Calculated properties

formula; symmetry; system; functional; remark; result
zircon (ZrSiO4); -; substitutional Gd on the Si site; HSE06 hybrid DFT; "the host's gap may be too narrow; not checked against measurements; 4f levels left out"; "(2+/1+) defect level above the top of the valence band 1.34 eV; (2+/1+) defect level below the bottom of the conduction band 5.11 eV"
carbon (C); #227; W substitutional; r2SCAN with HSE06 band edges; "spin-orbit coupling matters here, and is left out; less sure for a partly filled d or f shell; the host's gap may be too narrow"; "(1+/0) defect level above the top of the valence band 1.36 eV; (1+/0) defect level below the bottom of the conduction band 3.94 eV"